DFT results

[BEEF-vdW on rev-vdW-DF2 geometries] clean Cu(100), ordered monolayer of the phosphonic acid C18H39O3P (R-PO(OH)2 → RPO3* + H2, R = octadecyl), 5.26 molecules per nm², 2 per cell (remark: not checked against measurements): average reaction energy per adsorbate (uncoated surface and gas as reference, negative = favourable) = -0.68 eV, φ (uncoated substrate) = 4.74 eV
[r²SCAN+rVV10 on rev-vdW-DF2 geometries] hydroxylated α-Al2O3(0001), with 15.3 bridging OH per nm², ordered monolayer of the aminosilane C22H49NSi (O-H* + R-SiMe2(NMe2) → O-SiMe2R* + HNMe2, R = octadecyl), 2.04 molecules per nm², 2 per cell (remark: not checked against measurements): average reaction energy per adsorbate (uncoated surface and gas as reference, negative = favourable) = -1.55 eV
[BEEF-vdW on rev-vdW-DF2 geometries] bare monoclinic HfO2(-111), ordered monolayer of the phosphonic acid C6H6F9O3P (R-PO(OH)2 → RPO3H* + H*, R = 1H,1H,2H,2H-perfluorohexyl, H* on a surface anion), 3.44 molecules per nm², 3 per cell (remark: not checked against measurements): average reaction energy per adsorbate (uncoated surface and gas as reference, negative = favourable) = -3.11 eV